Calculated properties

HSE06 gives indium substituting for gallium adjacent to lithium substituting for gallium in wurtzite GaN (charge 0, spin 1, about C1 symmetry, nucleus: In with 4 N at 2.09 to 2.12 Å, part of the defect, 3.81 Å from the atom with the most spin) (remark: the isotropic part lacks core polarization) an isotropic hyperfine coupling constant a_iso for ¹¹⁵In of -14.4 MHz and an axial component of the ¹¹⁵In hyperfine tensor, (A∥ − a_iso)/2 of 1.90 MHz.
PBEsol on HSE06 geometries gives selenium substituting for oxygen in c-In₂O₃ (charge +1, spin 1/2, about C1 symmetry, nucleus: In with 6 O at 2.16 to 2.22 Å, 3.44 Å from the atom with the most spin) (remark: this charge is never the stable one; the isotropic part lacks core polarization) an isotropic hyperfine coupling constant a_iso for ¹¹⁵In of -49.3 MHz and an axial component of the ¹¹⁵In hyperfine tensor, (A∥ − a_iso)/2 of -0.96 MHz.
HSE06 gives Li on Zn's site next to interstitial F in InGaZnO4 (space group P2/m) (Ga and Zn ordered in rows, charge -1, spin 1/2, about C1 symmetry, nucleus: In with 6 O at 2.14 to 2.23 Å, 5.04 Å from the atom with the most spin) (remark: the isotropic part lacks core polarization) an isotropic hyperfine coupling constant a_iso for ¹¹⁵In of -3.97 MHz and an axial component of the ¹¹⁵In hyperfine tensor, (A∥ − a_iso)/2 of 0.17 MHz.
r2SCAN on HSE06 geometries gives indium substituting for gallium adjacent to a vacancy on the gallium sublattice in monoclinic Ga₂O₃ (charge -2, spin 1/2, on the Ga site with 4 O at a mean 1.84 Å and the Ga site with 6 O at a mean 2.00 Å, about Cs symmetry, nucleus: In with 6 O at 2.08 to 2.23 Å, part of the defect, 6.8 Å from the atom with the most spin) (remark: the isotropic part lacks core polarization) an isotropic hyperfine coupling constant a_iso for ¹¹⁵In of -0.70 MHz and an axial component of the ¹¹⁵In hyperfine tensor, (A∥ − a_iso)/2 of 0.05 MHz.
r2SCAN on HSE06 geometries gives indium substituting for hafnium adjacent to an interstitial lithium atom in monoclinic HfO₂ (charge -1, spin 1/2, about C1 symmetry, nucleus: In with 7 O at 2.14 to 2.42 Å and 1 Li at 2.42 Å, part of the defect, 4.95 Å from the atom with the most spin) (remark: this charge is never the stable one; the isotropic part lacks core polarization) an isotropic hyperfine coupling constant a_iso for ¹¹⁵In of 21.9 MHz and an axial component of the ¹¹⁵In hyperfine tensor, (A∥ − a_iso)/2 of 0.07 MHz.
DD-PBE0 on HSE06 geometries predicts that In on Sn's site next to N on O's site in rutile SnO2 (space group P42/mnm) (charge +3, spin 1/2, about C1 symmetry, nucleus: In with 4 O at 1.97 to 2.23 Å and 1 N at 2.29 Å, part of the defect, 2.29 Å from the atom with the most spin) (remark: the isotropic part lacks core polarization) has an isotropic hyperfine coupling constant a_iso for ¹¹⁵In of 54.6 MHz and an axial component of the ¹¹⁵In hyperfine tensor, (A∥ − a_iso)/2 of 19.7 MHz.
DD-PBE0 on HSE06 geometries predicts that oxygen substituting for phosphorus adjacent to sulfur substituting for phosphorus in zinc-blende InP (space group F-43m) (charge +1, spin 1/2, about Cs symmetry, nucleus: In with 4 P at 2.55 to 2.58 Å, 7.05 Å from the atom with the most spin, mean of 2 alike) (remark: this charge is never the stable one; the isotropic part lacks core polarization) has an isotropic hyperfine coupling constant a_iso for ¹¹⁵In of 69.9 MHz and an axial component of the ¹¹⁵In hyperfine tensor, (A∥ − a_iso)/2 of 2.59 MHz.